First-principles data

At the HSE level, L12 Fe3Pt (Pm-3m, #221) (remark: doubtful: the run may have ended in a false, metastable or unconverged electronic or spin state) shows an electronic density of states near the Fermi level (within about 0.4 eV) of 0.637 states/eV per atom, a spin polarization near the Fermi level of -71.74 % and a maximum site-projected spin moment of 3.314 μ_B. Measurements on Fe3Pt (Pm-3m) find an ordered moment of 2.7 μB (Cu3Au type, for Fe, 4.2 K, atomically ordered).

At the rVV10 level, Sb at the Sn position in NbV2Sn2S10 (P-3m1, #164) (1 in 6) shows an electronic density of states near the Fermi level (within about 0.4 eV) of 0.519 states/eV per atom, a spin polarization near the Fermi level of 56.07 %, a net spin magnetic moment per cell of 6.753 μ_B and a maximum site-projected spin moment of 1.158 μ_B.

According to HSE06+D3(BJ), Te at the Se position (site 1 of 5) in Ta2W3S5Se5 (Cm, #8) (1 in 15) has an electronic density of states near the Fermi level (within about 0.4 eV) of 0.148 states/eV per atom.

At the LDA+U level, a neutral Sc monovacancy in ScVF6 (Fm-3m, #225) (32-atom cell) shows an electronic density of states near the Fermi level (within about 0.4 eV) of 0.136 states/eV per atom, a spin polarization near the Fermi level of 100 %, a net spin magnetic moment per cell of 5 μ_B and a maximum site-projected spin moment of 1.881 μ_B.

According to HSE, neutral N at an interstitial site in PtAgBi2O6 (R3, #146) (30-atom cell) has an electronic density of states near the Fermi level (within about 0.4 eV) of 0.210 states/eV per atom.

At the r2SCAN+rVV10 level, a neutral Ge monovacancy (site 1 of 3) in Ge3BiGaTe6 (Cm, #8) (33-atom cell) shows an electronic density of states near the Fermi level (within about 0.4 eV) of 0.393 states/eV per atom.

At the GGA-PBEsol level, a neutral As monovacancy in Ga4AsBi3 (P-43m, #215) (32-atom cell) shows an electronic density of states near the Fermi level (within about 0.4 eV) of 0.382 states/eV per atom.

According to r²SCAN, Hf at the Ti position in TiWRu3Co3 (P4mm, #99) (1 in 4) has an electronic density of states near the Fermi level (within about 0.4 eV) of 1.051 states/eV per atom.

At the r2SCAN+rVV10 level, Ga at the Al position in MnIr3Al2 (P-3m1, #164) (1 in 12) shows an electronic density of states near the Fermi level (within about 0.4 eV) of 0.307 states/eV per atom, a spin polarization near the Fermi level of 59.51 %, a net spin magnetic moment per cell of 25.11 μ_B and a maximum site-projected spin moment of 3.787 μ_B.

According to r²SCAN, La2Lu2Te2SeS (P2/m, #10) has an electronic density of states near the Fermi level (within about 0.4 eV) of 0.429 states/eV per atom, a GH of 30.86 GPa, a Young's modulus (Voigt–Reuss–Hill average) of 80.64 GPa, an alloy formation enthalpy from the P2/m parent compounds La4Te2SeS and Lu4Te2SeS of 77.13 meV/atom, a polycrystalline Poisson's ratio ν (Hill average) of 0.306 and a longitudinal sound velocity vl (polycrystalline) of 3.838 km s⁻¹.

According to r²SCAN, a neutral Rh monovacancy in MnRhAsO (P4/nmm, #129) (32-atom cell) has an electronic density of states near the Fermi level (within about 0.4 eV) of 0.272 states/eV per atom, a net spin magnetic moment per cell of 0.000 μ_B and a maximum site-projected spin moment of 4.075 μ_B.

According to HSE, Bi at the Cu position in orthorhombic Cu2GeSe3 (1 in 10) (remark: doubtful: the average over energy may be far from the value at the Fermi level itself, and can even change the other way) has an electronic density of states near the Fermi level (within about 0.4 eV) of 0.041 states/eV per atom.